Calculated properties

* an adatom of N on free-standing monolayer InSe: r2SCAN+rVV10+SOC (remark: the same atoms are lower as another defect; such values missed their lab check) (0/+1) donor level above the valence band 0.19 eV, (0/+1) donor level below the conduction band 1.86 eV, absolute (+1/0) transition level (vacuum level = 0) -6.05 eV, (-1/0) acceptor level above the valence band 1.87 eV, (-1/0) acceptor level below the conduction band 0.17 eV, absolute (0/-1) transition level (vacuum level = 0) -4.37 eV
* rutile cell of 8 TiO2 formula units with 1 Ti replaced with Mg and 1 O atom removed, lowest arrangement found, (001) film at 0% biaxial strain, space group Cm, the ideal rutile cell's axes a ≤ b: GGA-PBEsol (remark: the same calculation in r2SCAN+rVV10 missed its lab check; the cell is polar, so this may be a frozen ferroelectric's response; r2SCAN+rVV10 missed a lab check of how strain shifts anatase's soft mode; undoped rutile TiO2 comes out much too soft) soft-mode frequency along the a axis 33 1/cm, ω_soft (E ∥ b) 33 1/cm, wavenumber of the soft transverse optical phonon polarised along c 88 1/cm, soft-mode fraction of the ionic dielectric constant along a 0.21, soft-mode fraction of the ionic dielectric constant along b 0.21, proportion of the ionic dielectric response along c arising from the soft phonon 0.30
* extra Ca atom in organosilicate glass (SiCOH) with one methyl group to each Si, charge +2, mean over cells' lowest sites: r²SCAN (remark: the glass is a bond-switching model) Q_B(Ca) 1.67 e, total spin moment M_tot 0 Bohr magnetons
* otherwise H-covered Si(001)-2×1, reaction SiH2Cl2(g) → SiH2Cl* + Cl* (dissociative adsorption) at neighbouring atoms of two dimers in one row (bare Ge and bare Ge), 2.36 nm² cell: transition-state theory on r2SCAN+rVV10 (remark: this method missed its lab check on barriers; a barrierless path may exist) log10 of the surface reaction rate constant in s⁻¹, starting from the adsorbed state, at 800 °C 11.0, log10 of the surface reaction rate constant in s⁻¹, starting from the adsorbed state, at 1000 °C 11.2
* InGaZnO4 (P2/m), Al on Ga's site next to interstitial O, Ga and Zn ordered in rows, charge +2, atom: Zn with 5 O at 1.94 to 2.29 Å, 2.8 Å from the defect: PBEsol ΔSCF on r2SCAN geometries (remark: such values missed their lab check, which had only other elements) ΔE_B(Zn 2p) relative to the perfect crystal 0.98 eV
* Hf(NEtMe)4 adsorbed on a free monolayer of WSe2, coverage 0.66 per nm², intact: ωB97M-V//r2SCAN+rVV10 (remark: not checked against measurements) adsorption energy, negative when adsorption is favourable -1.04 eV
* intermetallic Zr3Al (Pm-3m), interstitial aluminum: RPBE (remark: not checked against measurements) effective E_f of the defect in stoichiometric material at 300 °C 3.68 eV
* β-gallium(III) oxide (C2/m), missing oxygen atom, on the O site with 3 Ga neighbours at a mean 1.87 Å, net spin 1 μB at charge +1 and 0 μB at charge 0, in a metastable form at charge +1: HISS (remark: one charge is never the lowest (negative U); such values missed their lab check) vertical emission energy for radiative capture of an electron by the defect in charge state +1 1.12 eV, vertical electron photoionization energy of the defect in charge state 0 4.11 eV
* initially bare C-type (bixbyite) In2O3(111) after 2-for-1 substitution of F for O at 1.7 O sites per square nanometer, 1.78 nm² cell: RPBE//r2SCAN+rVV10 ΔE_vac vs. the unmodified surface (referenced to the potential deep in the slab) 0.44 eV
* Si segregated at the Σ9 (221)[1-10] symmetric tilt grain boundary in fcc Ir, one solute atom per 0.89 nm²: r²SCAN (remark: not checked against measurements) surface segregation energy from a substitutional site in bulk Ir, solute left at its as-cleaved site (negative if bound) -1.45 eV
* the reaction Si3H8* + I* → SiH3SiH2SiH2* + HI* on Si-terminated TiSi(210) (axes b < c < a): optB88-vdW//rev-vdW-DF2 (remark: not checked against measurements; an adsorbate has partly split) reaction energy at infinite separation of the adsorbed species 0.92 eV
* parallel H-MoTe2 homobilayer along the lateral displacement pathway from AbA BcB to AbA CaC, under a vertical pressure of 0.5 GPa, sites lettered from the bottom, anions in capitals: r2SCAN+rVV10 (remark: this method missed its lab check) FK-model width of a shear domain boundary 3.29 nm
* I4/mmm Pt2Si(112) under a thin melt-quenched Al2O3 layer, layer of 51 atoms per nm², mean of 2 samples, 137 Å² surface cell: r2SCAN + Boltzmann transport (remark: this method missed its lab check on pure metals; a learned potential made the layer) degree of diffuse electron scattering, 1 - p (0 when purely specular) 0.859, ⟨Δρ·d⟩ per surface, average over current directions, thick film 25.77 μΩ cm nm, thickness-normalised excess resistivity Δρ·d for one surface of a thick film, current in the [11-1] direction 23.93 μΩ cm nm, thickness-normalised excess resistivity Δρ·d for one surface of a thick film, current in the [1-10] direction 27.52 μΩ cm nm
* pristine molybdenum (110) substrate, surface Mo atom (bonded to 10 Mo, and to O of the adsorbate; 0.1 Å above the adsorbate-free surface's top heavy atom; one of 2 alike) beside the adsorbed product of the step MoO2Cl* → MoO2* + Cl* (earlier: MoO2Cl2 dissociates at its bond to Cl), coverage 0.89 per nm²: r2SCAN ΔSCF on r2SCAN+rVV10 geometries (remark: its lab check passed, but had no case like this; the product may have lower forms) molybdenum 3d5/2 electron binding energy below the Fermi level after calibration against a single experimental peak 227.94 eV, Mo 3d5/2 core-level shift with respect to the substrate line 0.04 eV, initial-state contribution to the substrate-referenced molybdenum 3d5/2 binding-energy shift 0.20 eV, core-hole screening contribution to the Mo 3d5/2 BE shift relative to the substrate signal -0.16 eV
* bare Ru(0001), C atom (in C6H18HfN3; bonded to 3 H and N; C-N 1.45 Å; one of 5 alike) of the adsorbed product of the step Hf(NMe2)4 → Hf(NMe2)3* + NMe2*, coverage 0.99 per nm²: RPBE ΔSCF on r2SCAN+rVV10 geometries (remark: its lab check passed, but had no case like this; the product may have lower forms; the hole is probably overscreened in this small cell; a charge-transfer final state, so the main line may lie higher) carbon 1s electron binding energy below the Fermi level after calibration against a single experimental peak 286.34 eV
* h-boron nitride (P6_3/mmc), interstitial tantalum atom, in the growth that favours it most, with chemical potentials relative to the elements of -0.92 eV for Ta: r2SCAN+rVV10 with HSE06 band edges (remark: a lower state may be missing; an unsure finite-size correction; not checked against measurements) formation energy at the VBM for charge state +3 2.18 eV, formation energy at the VBM for charge state +2 1.82 eV
* intermetallic MoZn7 (Fm-3m): RPBE//rev-vdW-DF2 (remark: not checked against measurements) temperature-dependent free energy of formation evaluated at 200 °C in the harmonic approximation 0.011 eV atom⁻¹, temperature-dependent free energy of formation evaluated at 300 °C in the harmonic approximation 0.014 eV atom⁻¹, temperature-dependent free energy of formation evaluated at 400 °C in the harmonic approximation 0.017 eV atom⁻¹
* gas-phase reaction e + GeHI2 → GeI2 + H⁺ + 2e: ωB97M-V//ωB97X-D3(BJ) (remark: not checked against measurements) thermodynamic energy threshold E_thr at 0 K 14.93 eV
* gaseous WF(OH)⁻, quartet, anion of: fluoro(hydroxo)tungsten: r2SCAN-D4//ωB97X-D3(BJ) (remark: the doublet is spin-contaminated, so the true gap may differ much) doublet-state electronic energy with respect to the quartet state 0.07 eV
* hexagonal gallium(III) nitride, missing gallium atom adjacent to manganese on the gallium site, net spin 5 μB at charge 0 and 4 μB at charge -1: r²SCAN (remark: the spin is unsure; this method missed its lab check) (-1/0) acceptor level above the valence band 0.97 eV, (-1/0) acceptor level below the conduction band 1.40 eV
* polar orthorhombic (Pca21) HfO2 with La on 3.12% of the cation sites and Ta on 3.12% of the cation sites, stress-free, one quasi-random Hf30LaTaO64 cell, single domain, axis 1 the long one and 3 along the polarization as counted from fluorite: HSE (remark: not checked against measurements) piezoelectric coefficient d33 -1.8 pm/V, piezoelectric coefficient d31 -5.1 pm/V, piezoelectric coefficient d32 -1.2 pm/V, piezoelectric coefficient d15 -3.9 pm/V, piezoelectric coefficient d24 5.8 pm/V, effective piezoelectric coefficient d33,f of a clamped film along c -3.52 pm/V
* monoclinic (P21/c) Hf0.5Zr0.5O2 with Gd on 18.8% of the cation sites and compensating vacancies on 4.69% of the O sites, stress-free, one quasi-random Hf13Zr13Gd6O61 cell: LDA (remark: not checked against measurements) ε_∞ (mean) 4.94
* amorphous Ga-Zn oxide (Ga:Zn = 1:2), O atom (bonded to 2 Ga and 1 Zn; 2.91 Å from the defect) at an O vacancy holding one H (charge -1; as H on metal; the missing O was bonded to 2 Ga and 2 Zn; nearest metals Ga at 1.8 Å, Zn at 2.6 Å, Zn at 2.8 Å, Zn at 3.3 Å and Zn at 3.4 Å): HSE06 on r2SCAN geometries (remark: such values missed their lab check; a learned potential made the glass; metals trap two of the electrons, and in HSE06 such forms are almost never as stable as charge +1; includes a lasting rearrangement of the glass) ¹⁷O quadrupole coupling constant (C_Q) 4.70 MHz
* Au (Fm-3m): HSE (remark: not checked against measurements) G/A (ballistic) across (001) 0.857 ×10¹⁵ S/m², G/A (ballistic) across (110) 0.899 ×10¹⁵ S/m², G/A (ballistic) across (111) 0.844 ×10¹⁵ S/m², ballistic conductance per area, mean over all planes 0.875 ×10¹⁵ S/m²